Calculations on double perovskite NbScBa2O6 with N12 yield a lowest optical phonon at the zone centre (negative if imaginary) of 85.48 cm⁻¹.

Calculations on GaK2H5 (P4/mmm) (lattice fixed to that of K2AlH5) with DFT-LDA yield a lowest optical phonon at the zone centre (negative if imaginary) of 93.17 cm⁻¹.

With GGA-PBEsol, we obtain for Ta4Ti4SiGe3 (Amm2) (biaxial ε∥ = +1.2%, (100) plane) a lowest optical phonon at the zone centre (negative if imaginary) of -47.48 cm⁻¹.

With HISS, we obtain for NiV (Cmmm) (lattice fixed to that of VRh) a lowest optical phonon at the zone centre (negative if imaginary) of -181.4 cm⁻¹.

With Stillinger-Weber (force field), we obtain for Hg2Zn3Se4Te (R3m) (at 6 GPa) a lowest optical phonon at the zone centre (negative if imaginary) of 33.19 cm⁻¹.

Calculations on AuGeSb (P2_13) with PET-OMAD-S (machine-learned potential) yield a lowest optical phonon at the zone centre (negative if imaginary) of 53.48 cm⁻¹.

Calculations on HfSnSiGeO7 (P1) (-3.6% [001] uniaxial strain, lateral dimensions fixed) with GGA-PBEsol yield a lowest optical phonon at the zone centre (negative if imaginary) of 70.40 cm⁻¹, a mean electronic relative permittivity of 4.369 and a long-wavelength refractive index (mean over directions) of 2.090.

Calculations on GaSc2Y3N6 (P3m1) with GGA-PBEsol yield a lowest optical phonon at the zone centre (negative if imaginary) of 69.51 cm⁻¹, a mean lattice thermal conductivity at 300 K of 4.156 W/(m K), a lattice thermal conductivity across the c axis at 300 K of 4.670 W/(m K) and a mean lattice thermal conductivity at 300 K with a single isotope of each element of 4.160 W/(m K).

With HSE, we obtain for Ti2SiGe (P2/m) a lowest optical phonon at the zone centre (negative if imaginary) of 95.69 cm⁻¹.

Calculations on MnLaBaO4 (I4mm) with r²SCAN yield a lowest optical phonon at the zone centre (negative if imaginary) of 89.53 cm⁻¹.

With SevenNet-0 (machine-learned potential), we obtain for PbMg2O4 (Fd-3m) a lowest optical phonon at the zone centre (negative if imaginary) of 88.85 cm⁻¹.

With Stillinger-Weber (force field), we obtain for ordered ZnS0.75Se0.25 (P-4m2) (under 4 GPa) a lowest optical phonon at the zone centre (negative if imaginary) of 90.04 cm⁻¹.

Calculations on Cs2AgRhCl6 (P-3m1) (+2% biaxial strain in the (10-10) plane, other dimensions held) with GGA-PBEsol yield a lowest optical phonon at the zone centre (negative if imaginary) of 41.90 cm⁻¹, a mean electronic relative permittivity of 3.279 and a long-wavelength refractive index (mean over directions) of 1.811.

With GGA-PBEsol, we obtain for ZnMgGe2As4 (Pc) a lowest optical phonon at the zone centre (negative if imaginary) of 48.09 cm⁻¹.

Calculations on Heusler SnCo2Sc with MACE-MPA-0 (machine-learned potential) yield a lowest optical phonon at the zone centre (negative if imaginary) of 182.0 cm⁻¹.

With GFN1-xTB (tight binding), we obtain for BeTe (F-43m) (-0.75% [110] uniaxial strain) a lowest optical phonon at the zone centre (negative if imaginary) of 630.9 cm⁻¹.

Calculations on ZrSi4C5 (P3m1) (lattice fixed to that of TiSi4C5) with GGA-PBEsol yield a lowest optical phonon at the zone centre (negative if imaginary) of -44.37 cm⁻¹.

With MACE-MPA-0 (machine-learned potential), we obtain for RhRbSe2 (R-3m) a lowest optical phonon at the zone centre (negative if imaginary) of 68.25 cm⁻¹.

Calculations on HgLiRbSe2 (I-4m2) with PET-OMAD-S (machine-learned potential) yield a lowest optical phonon at the zone centre (negative if imaginary) of 49.04 cm⁻¹.

Calculations on HfTiSnO6 (P312) (at 3 GPa) with r²SCAN yield a lowest optical phonon at the zone centre (negative if imaginary) of 62.53 cm⁻¹, a mean electronic relative permittivity of 5.033, a long-wavelength refractive index (mean over directions) of 2.243 and a birefringence (extraordinary less ordinary index) of -0.207.

Calculations on Al3Co2Ir (Cmmm) with GGA-PBEsol yield a lowest optical phonon at the zone centre (negative if imaginary) of 129.9 cm⁻¹, an electron-phonon coupling constant λ of 0.083 and an electrons' mean free path at 300 K of 55.50 nm.

Calculations on CuPt2Sc (I4/mmm) with SevenNet-0 (machine-learned potential) yield a lowest optical phonon at the zone centre (negative if imaginary) of 79.69 cm⁻¹.

Calculations on ordered Ga0.5Al0.5N (R3m) (biaxial ε∥ = +2%, (0001) plane) with r²SCAN yield a lowest optical phonon at the zone centre (negative if imaginary) of 188.5 cm⁻¹, a mean lattice thermal conductivity at 300 K of 120.0 W/(m K), a lattice thermal conductivity across the c axis at 300 K of 132.8 W/(m K), a lattice thermal conductivity along the c axis at 300 K of 94.30 W/(m K) and a mean lattice thermal conductivity at 300 K with a single isotope of each element of 127.5 W/(m K).

With GGA-PBEsol, we obtain for HgCd3S2Te2 (P3m1) (+2% [0001] uniaxial strain, lateral dimensions fixed) a lowest optical phonon at the zone centre (negative if imaginary) of 20.48 cm⁻¹.